Within collision-limit rate theory on ωB97M-V//ωB97X-D3(BJ), the gas-phase ligand exchange AlH2F + BH3 → AlH3 + BH2F (remark: not checked against measurements; no saddle was found, and the real rate may be far lower; the pair may be trapped as a complex) is found to have a log10 of an upper limit on the rate constant (cm³ molecule⁻¹ s⁻¹) at 100 °C in the high-pressure limit of -14.6, a log10 of an upper limit on the rate constant (cm³ molecule⁻¹ s⁻¹) at 200 °C in the high-pressure limit of -13.4, a log10 of an upper limit on the rate constant (cm³ molecule⁻¹ s⁻¹) at 300 °C in the high-pressure limit of -12.6 and a log10 of an upper limit on the rate constant (cm³ molecule⁻¹ s⁻¹) at 400 °C in the high-pressure limit of -12.1.